{"compound": "vapor-phase conversion of RhCl(CO) into RhH(NH2)Cl(CO) via NH3 oxidative addition", "method": "ωB97M-V//ωB97X-D3(BJ)", "remark": "this method missed its lab check on activation energies", "ΔH‡ (298 K, singlet path, vs. separated reactants) [kJ mol⁻¹]": 44.5}
{"compound": "gas-phase reaction SbH2F → SbH + HF", "method": "CCSD(T)//PBE0-D3(BJ)", "remark": "not checked against measurements; the products need a change of spin", "single-step enthalpy barrier at 298 K [kJ mol⁻¹]": 223.2}
{"compound": "gas-phase activation of CH4 by Rh(acac) to give the oxidative addition product RhH(acac)(CH3)", "system": "acac: acetylacetonate", "method": "ωB97M-V//ωB97X-D3(BJ)", "remark": "this method missed its lab check on activation energies; a ground state's spin is unsure", "activation enthalpy ΔH‡ at 298 K for the triplet pathway from isolated reactants [kJ mol⁻¹]": 29.1}
{"compound": "gas-phase reaction GeMe3(NEt2) → GeHMe3 + EtN=CHMe", "method": "PBE0-D3(BJ)", "remark": "not checked against measurements", "single-step enthalpy barrier at 298 K [kJ mol⁻¹]": 302.7, "ΔS^‡ for one step at 298 K, 1 bar [J/(mol K)]": -3}
{"compound": "gas-phase reaction Mo(iPrCp)2H2 + NH3 → Mo(iPrCp)2H(NH2) + H2", "method": "ωB97M-V//PBE0-D3(BJ)", "remark": "not checked against measurements; the barrier from the reactants' complex may be much higher", "apparent enthalpy barrier of the single step at 298 K, relative to infinitely separated reactants [kJ mol⁻¹]": 273.7, "Gibbs free energy of activation at 298 K and 1 bar (one step, relative to separated reactants) [kJ mol⁻¹]": 318, "Gibbs free energy of activation at 500 K and 1 bar (one step, relative to separated reactants) [kJ mol⁻¹]": 349, "Gibbs free energy of activation at 700 K and 1 bar (one step, relative to separated reactants) [kJ mol⁻¹]": 379}
{"compound": "gas-phase reaction cyclo[CH2CH2CH2CH2CH2CH2] → cyclo[CH2CH2CH2CH2CHCH] + H2", "method": "ωB97M-V", "remark": "this method missed its lab check on main-group barriers", "single-step activation enthalpy at 298 K [kJ mol⁻¹]": 499.3, "activation entropy ΔS‡ at 298 K, 1 bar, one step [J/(mol K)]": 22}
{"compound": "gas-phase reaction Hf(CH3)2Cp2 + HOSiH2OSiH2OH → Hf(OSiH2OSiH2OH)(CH3)Cp2 + CH4", "system": "second reactant: a molecular model of a pair of neighbouring silanols; surface modeled: silica", "method": "PW6B95-D3(BJ)//ωB97X-D3(BJ)", "remark": "not checked against measurements; a proton relay through the neighboring OH wasn't searched, and can be far lower", "ΔH‡ (298 K, singlet path, vs. separated reactants) [kJ mol⁻¹]": -7.7}
{"compound": "gas-phase reaction cyclo[C(CH3)(SiH3)CHCHCHCH] → cyclo[CH(CH3)CHCHCHCH] + SiH2", "method": "PBE0-D3(BJ)//ωB97M-V", "remark": "the same calculation in ωB97M-V missed its lab check on main-group barriers", "single-step activation enthalpy at 298 K [kJ mol⁻¹]": 264.9}
{"compound": "gas-phase reaction Ti(NiPr2)4 → Ti(NHiPr)(NiPr2)3 + propene", "method": "PBE0-D3(BJ)", "remark": "not checked against measurements", "single-step enthalpy barrier at 298 K [kJ mol⁻¹]": 273.2, "ΔS^‡ for one step at 298 K, 1 bar [J/(mol K)]": 9}
{"compound": "gas-phase reaction Be(OiPr)2 → Be(OH)(OiPr) + propene", "method": "ωB97M(2)//PBE0-D3(BJ)", "remark": "not checked against measurements", "single-step enthalpy barrier at 298 K [kJ mol⁻¹]": 264.2}
{"compound": "gas-phase reaction Ru(cyclo[CHCHCHCHN])(EtCp) + SiH(NH2)3 → RuH(cyclo[CHCHCHCHN]) + Si(NH2)3(cyclo[C(CH2CH3)CHCHCHCH])", "system": "second reactant: a molecular model of a hydride on nitride; surface modeled: silicon nitride", "method": "ωB97M-V//ωB97X-D3(BJ)", "remark": "not checked against measurements; the saddle lies below the separated products; another of the model's groups binds in the highest saddle, which may lie too low", "ΔH‡ (298 K, singlet path, vs. separated reactants) [kJ mol⁻¹]": 210.9}
{"compound": "gas-phase reaction SiH3(NSi2H6) + HF → SiH3F + disilazane", "system": "NSi2H6: disilylamido", "method": "r²SCAN-D4//PBE0-D3(BJ)", "remark": "not checked against measurements; the barrier from the reactants' complex may be much higher", "apparent enthalpy barrier of the single step at 298 K, relative to infinitely separated reactants [kJ mol⁻¹]": 45.9}